Calculated properties

- WMo3Te8 (tungsten molybdenum telluride) (#6): rev-vdW-DF2 heat of formation -0.17 eV/atom
- wolframite-type NbScO4 (#13): WC (remark: doubtful: it includes the strain energy of another functional's geometry) heat of formation -3.35 eV/atom